{"compound": "La2ZnSn", "space_group": "Pmm2", "method": "HSE06", "electronic DOS in a window of about ±0.2 eV centered on the Fermi energy [states/eV per atom]": 0.453, "average Fermi velocity [10⁵ m/s]": 3.253, "polycrystalline shear modulus in the Voigt-Reuss-Hill approximation [GPa]": 24.74, "VRH Young's modulus [GPa]": 63.35, "Hill-averaged Poisson ratio": 0.280, "longitudinal wave velocity of the polycrystalline aggregate [km/s]": 3.494}